{"formula": "TiV₈", "sg": "P-3m1", "xc": "GGA-PBEsol", "heat of formation [eV/atom]": 0.03}
{"formula": "Ni3As2", "sg": "Cmcm", "xc": "r2SCAN+rVV10", "heat of formation [eV/atom]": -0.29}